DFT results

Q: What does r2SCAN give for SrEuAs2 (space group P6_3/mmc)?
A: The calculated bandgap is 0.00 eV.

Q: What does r2SCAN give for lithium hexafluorobismuthate (space group P4_2/m)?
A: The incompressibility is 8 GPa.

Q: What does HSE06 give for K3(CO3)F (space group R-3c)?
A: The calculated E_g^dir is 5.87 eV.

Task: estimate the r2SCAN+rVV10 result for ThOI (space group R-3m).
Answer: E_f -2.74 eV per atom

Task: estimate the PBE result for Cs2BaSn4 (space group P2_1/m).
Answer: magnetic moment 0.00 μB/atom

Task: estimate the r2SCAN result for TiRh2Be (space group Fm-3m).
Answer: magnetic moment 0.00 μB/atom

As measured, B2H6 (phase not stated) has a density of 0.577 g/cm³ (90 K, solid).
Task: estimate the r2SCAN+D4 result for boroethane (space group C2/m).
Answer: D_calc 0.63 g/cm^3

Q: What does r2SCAN+rVV10 give for Re3SiAs6 (space group I4/mmm)?
A: The incompressibility is 186 GPa.

Q: What does r2SCAN give for RbCu2O2 (space group Cmcm)?
A: The calculated bandgap is 0.82 eV.

Q: What does PBE give for double perovskite Ba2ScSbO6?
A: The volume per atom is 14.2 Å^3/atom.

Task: estimate the r2SCAN result for Ti4AlCO2 (space group P6_3/mmc).
Answer: volume per atom 11.5 Å^3/atom

Q: What does r2SCAN give for YMn4Al8 (space group I4/mmm)?
A: The volume per atom is 15.5 Å^3/atom.